{"formula": "Nb3NiSi3(2 0 -1) surface", "sg": "C2/m, monoclinic", "case": "nonmagnetic calculation", "xc": "DFT-r2SCAN", "surface energy σ [J/m²]": 2.05}
{"formula": "AgMg2GaTe4", "sg": "I-42m, tetragonal", "xc": "DFT-r2SCAN", "r2SCAN electronic dielectric constant": 6.75}